Simulation summary

formula & case & functional & remark & log₁₀ of the net reaction rate per surface site (s⁻¹) at 150 °C, side reactions ignored & log₁₀ of the net reaction rate per surface site (s⁻¹) at 250 °C, side reactions ignored & log₁₀ of the net reaction rate per surface site (s⁻¹) at 350 °C, side reactions ignored \\
\hline
amorphous HfO$_{2}$ film surface with an areal OH density of 6.7/nm² & reaction O-H* + Ru(tmm)(CO)3 → O-Ru(CO)3(tmm·H)* (Ru(tmm)(CO)3 = tricarbonyl(trimethylenemethane)ruthenium) at a full inhibitor layer of 3-hexyne (bound by hexyne + H* → C6H11*; 2.5 per nm²), less one molecule per cell,, 1.19 nm² slab cell, gas phase at 10 Pa & transition-state theory on HSE06-D3(BJ)//r²SCAN+rVV10 & not checked against measurements; from a constrained structure, not a true saddle; one patch of a glass that a learned potential made; the product can fall back, so it assumes a further step that takes 1 s; the true top may be higher; with estimated vibrations & -13.0 & -13.3 & -13.5 \\